Compound; Case; Functional; Remark; C_Q(²H) [MHz]; Electric field gradient asymmetry parameter
amorphous In-Ga-Zn oxide (In:Ga:Zn = 2:1:2); "H atom (neighbours Ga at 1.69 Å (which has 4 O), Zn at 1.69 Å (4 O); nearest O at 2.53 and 2.72 Å) at an O vacancy holding two H (charge 0; as two H on metals; the missing O was bonded to 2 In, 1 Ga and 1 Zn; nearest metals Zn at 1.9 Å, In at 2.2 Å, Ga at 2.3 Å, In at 2.6 Å and Zn at 3.1 Å)"; HSE06 on r2SCAN geometries; "such values missed their lab check, which had only other elements; a learned potential made the glass; includes a lasting rearrangement of the glass"; 0.084; 0.13